Q: What does r2SCAN meta-GGA give for Li at the Si position in beta-silicon nitride (remark: the spin is unsure)?
A: The local magnetic moment on the Li atom in charge state -1, within its PAW sphere is -0.01 μB and the local magnetic moment on the Li atom in charge state -2, within its PAW sphere is -0.01 μB.

Q: What does r2SCAN meta-GGA give for Li at the Ti position in anatase (titanium dioxide) (remark: the spin is unsure; this charge state isn't settled)?
A: The local magnetic moment on the Li atom in charge state +2, within its PAW sphere is -0.01 μB, the local magnetic moment on the Li atom in charge state +1, within its PAW sphere is 0.00 μB and the local magnetic moment on the Li atom in charge state 0, within its PAW sphere is 0.00 μB.

Task: estimate the r2SCAN meta-GGA result for Li at the Ga position in ZnInGaO₄ (indium gallium zinc oxide) in R3m (remark: this charge state isn't settled).
Answer: local magnetic moment on the Li atom in charge state +1, within its PAW sphere 0.00 μB